crystal; case; functional; remark; energy barrier for permeation from the gas phase to the highest saddle point on the most favourable path through the glass [eV]; energy barrier for diffusion along the easiest path through the glass (highest point minus lowest-energy site) [eV]
hydrogenated amorphous silicon, with 10% H (modelled as H12Si108); one H2O molecule, at one cell's bottleneck, in a ring of 10 Si atoms, centred 1.96 Å from the nearest atom of the undisturbed glass, closest contact O to Si 1.94 Å; r2SCAN on r2SCAN+rVV10 geometries; "not checked against measurements; a learned potential made the glass; bonds of the glass change; for the intact gas, which may also react with the glass; the gas is partly an ion, which semilocal DFT favours; a lower path may be missing"; 2.83; 3.13